Al31SbN32 (space group P-43m, #215) was studied in r²SCAN, where its enthalpy of formation equals -1.49 eV/atom.
the Co-Ni compound Co13Ni16 (space group I-43m, #217) was studied in r²SCAN, where its enthalpy of formation equals 0.06 eV/atom.
RuIn15Sb8P8 (space group C2) was studied in r2SCAN+rVV10, where its enthalpy of formation equals -0.20 eV/atom.
the lithium cobalt arsenide LiCoAs (space group P4/nmm, #129) was studied in r2SCAN+rVV10, where its enthalpy of formation equals -0.46 eV/atom.